DFT results

r2SCAN gives TiRe2Co3P3 (Amm2) a net spin moment of 0.2 μ_B/atom.

r2SCAN predicts that Sc₃Cr₂Si₃ (Cmcm, #63) has a net spin moment of 0.0 μ_B/atom.

r2SCAN gives Ag₂MgSe₂ (P4̄2m, #111) a net spin moment of 0.0 μ_B/atom.

r2SCAN gives SrO₃ (Aea2, #41) a net spin moment of 0.0 μ_B/atom.

r2SCAN+rVV10 gives BaBi₂ (P2₁/m, #11) a net spin moment of 0.0 μ_B/atom.

r2SCAN gives EuYAl2O6 (Pmc21) a net spin moment of 0.6 μ_B/atom.

r2SCAN predicts that Lu2Ni2Sn (P4/mbm) has a net spin moment of 0.0 μ_B/atom.

r2SCAN+rVV10 gives LiCrSi2O6 (C2/c) a net spin moment of 0.0 μ_B/atom.

r2SCAN gives Li2CoSi2N5 (Cmc21) a net spin moment of 0.0 μ_B/atom.

r2SCAN predicts that U₃TiSb₅ (P6₃/mcm, #193) (remark: the magnetic order is undecided) has a net spin moment of 0.9 μ_B/atom.

r2SCAN gives TlGeCl₃ (R3m, #160) a net spin moment of 0.0 μ_B/atom.

r2SCAN predicts that Zn₃Al (R3̄m, #166) has a net spin moment of 0.0 μ_B/atom.